DFT results

| crystal | space group | case | functional | remark | isotropic hf interaction constant a of ⁶⁹Ga [MHz] | dipolar hyperfine coupling T(⁶⁹Ga) (A∥ = A_iso + 2T) [MHz] |
|---|---|---|---|---|---|---|
| cubic AsGa | - | chromium replacing gallium, charge -1, spin 2, about Cs symmetry, nucleus: Ga with 4 As at 2.44 to 2.47 Å, 3.99 Å from the atom with the most spin, mean of 4 alike | PBEsol on HSE06 geometries | the isotropic part lacks core polarization | 33.4 | 0.45 |
| wurtzite GaN | P63mc, No. 186 | complex of tin replacing gallium and lithium replacing gallium, charge 0, spin 1/2, about C1 symmetry, nucleus: Ga with 4 N at 1.92 to 1.95 Å, 1.95 Å from the atom with the most spin | DD-PBE0 on HSE06 geometries | the isotropic part lacks core polarization | -90.5 | 2.51 |
| β-Ga2O3 | C2/m, No. 12 | osmium replacing gallium, charge +2, spin 3/2, on the Ga site with 6 O at a mean 2.00 Å, about Cs symmetry, nucleus: Ga with 6 O at 1.90 to 2.19 Å, 3.14 Å from the atom with the most spin, mean of 2 alike | r2SCAN on HSE06 geometries | the isotropic part lacks core polarization; in a test radical the isotropic part was over 25% off the all-electron value | 35.0 | 1.68 |
| cubic GaP | - | tungsten replacing gallium, charge +1, spin 1, about Td symmetry, nucleus: Ga with 4 P at 2.35 to 2.40 Å, 3.89 Å from the atom with the most spin, mean of 12 alike | DD-PBE0 on HSE06 geometries | the isotropic part lacks core polarization | 60.6 | 3.83 |